optB86b-vdW gives MnPd2Pb in Fm-3m (on the lattice of MnPd2Sn) a density of states within about 0.2 eV of the Fermi level of 0.492 states/eV per atom, a mean Fermi velocity of 6.012 10⁵ m/s, a spin polarisation near the Fermi level of -18.11 % and a largest spin moment on one atom of 3.820 μB.